DFT results

## Ni4In3Ga2 (space group #12)
r2SCAN meta-GGA results
states at the Fermi level: 0.39 per eV per atom

## NaC3O3N3H3Cl (space group #194)
r2SCAN meta-GGA results
bulk modulus: 33 GPa

## SrRhGe2 (space group #63)
r2SCAN meta-GGA results
interband ε2 (3 eV): 7.0
interband ε2 (5 eV): 6.0

## RuRh4 (space group I4/m)
r2SCAN meta-GGA results
energy of formation: 0.01 eV per atom

## La6Sn2SbTe3 (space group #12)
r2SCAN+rVV10 results
mean Bader basin volume (La): 25.0 Å³
mean Bader basin volume (Sn): 44.9 Å³
mean Bader basin volume (Sb): 44.5 Å³
mean Bader basin volume (Te): 44.5 Å³

## CoSn3(PO4)4 (space group #6)
HSE06 hybrid DFT results
sizes of the largest moments within atomic spheres (Co): 2.63 μB

## GaCrF5 (space group #15)
r2SCAN+U results
electron density of states mass: 1.4 m_e
effective density of conduction states at 300 K: 4.2e+19 per cm³
distance to the next conduction band of its spin: 1.93 eV
hole density of states mass: 38 m_e
effective density of valence states at 300 K: 5.8e+21 per cm³
distance to the next valence band of its spin: 0.62 eV

## ScTi2Pd3 (space group #65)
r2SCAN meta-GGA results
site moments (Sc): -0.08 μB

## rhombohedral samarium oxyfluoride
r2SCAN meta-GGA results
bulk modulus: 141 GPa

## Sr2YMnS5 (space group Cmc21)
r2SCAN meta-GGA results
field gradient Vzz (Y): 2.24 ×10²¹ V/m²
field gradient's asymmetry (Y): 0.01
field gradient Vzz (Mn): 7.56 ×10²¹ V/m²
field gradient's asymmetry (Mn): 0.63
quadrupole coupling size (Mn): 60.3 MHz
highest NQR line (Mn): 17.0 MHz

## C5H9N9 (space group #11)
r2SCAN+rVV10 results
electron mass (along b): 2.4 m_e
electron mass (at 9° from [10−1]): 3.4 m_e
electron mass (at 23° from the normal to the bc plane): 5.0 m_e

## Cs3Bi3NpSe8 (space group #166)
r2SCAN+rVV10 results
energy of formation: -1.07 eV per atom